Calculated properties

With r2SCAN+U+rVV10, we obtain for MnMgCl4 [R-3m, #166] an electron eff. mass (ab plane) of 1.2 m₀.

With DFT-r2SCAN, we obtain for the 119Sn Mössbauer spectrum of TiNbSn2Sb2 [P4mm] a Sn Mössbauer isomer shift with respect to CaSnO3 or SnO2 of 1.80 mm/s, a Mössbauer quadrupole splitting of tin of 1.29 mm/s, a Vzz(Sn) of -15.6 ×10²¹ V/m² and a ηQ(Sn) of 0.00.

Calculations on Zn5Ir2Ca [Immm, #71] with DFT-r2SCAN yield a real part ε1 of the complex permittivity for 633 nm light of -4.5 and an optical dielectric constant (imaginary part, 633 nm) of 20.

With DFT-r2SCAN, we obtain for Sr-celsian (Al2SrSi2O8) [C2/c, #15] a mean Sr Bader volume of 18.2 Å3, a mean Al Bader volume of 3.5 Å3, a mean Si Bader volume of 2.8 Å3 and a mean O Bader volume of 18.1 Å3.